First-principles data

We ran r²SCAN+rVV10 on In23.4Zn20.8O55.8 glass (remark: a learned potential made the glass) and found that its density ρ is 6.404 g/cc, its Young's modulus (Y) is 102.878 GPa, its ⟨CN_cation⟩ is 4.926, its mean bond length ⟨d⟩ is 2.088 Å and its ΔE_form is -1.672 eV/atom.
We ran HSE06 on Fe at an interstitial site in HfSiO4 glass (average over sites) (remark: this method missed its lab check; a learned potential made the glass; often inside a band) and found that its Et − EV, vertical transition +2 → +3 is -0.69 eV and its energy separation from the vertical +2 → +3 level up to the conduction band edge is 6.63 eV.
When amorphous Sb6Te70Se24 is calculated with r²SCAN+rVV10 (remark: a learned potential made the glass), the density ρ is 5.543 g/cc, the Young's modulus (Y) is 18.218 GPa, the CN_avg is 2.277, the mean bond length ⟨d⟩ is 2.753 Å and the ΔE_form is 0.079 eV/atom.
When amorphous Ta82La18 oxide is calculated with r²SCAN with HSE06's shift (remark: a learned potential made the glass), the calculated optical band gap Eg from the Tauc plot is 4.779 eV and the n(633 nm) is 2.092.
When Cu at an interstitial site in Al2HfO5 glass is calculated with HSE06 (remark: this method missed its lab check; a learned potential made the glass; only 2 of 6 sites gave a value), the spread (1σ) across sites of the vertical defect level above Ev for charge 0 to +1 is 0.41 eV and the spread (1σ) across sites of the vertical defect level above Ev for charge 0 to -1 is 0.28 eV.
We ran r²SCAN+rVV10 on amorphous Si90Y10 oxide (remark: a learned potential made the glass; the cells have voids) and found that its density ρ is 2.53 g/cc.
When Hf17.7Al6.4Nb5.7Zr3.7O66.6 glass is calculated with r²SCAN+rVV10 (remark: a learned potential made the glass), the Cahill–Pohl κ_min at 300 K is 0.98 W/(m·K), the Cahill–Pohl κ_min in the high-temperature limit is 1.1 W/(m·K), the longitudinal sound velocity vl is 5.14 km s⁻¹ and the transverse elastic wave velocity is 2.66 km s⁻¹.
We ran r²SCAN on Hf21.4Lu6.5Zr3.4Ta2.7O66 glass (remark: a learned potential made the glass) and found that its static k value is 17.467.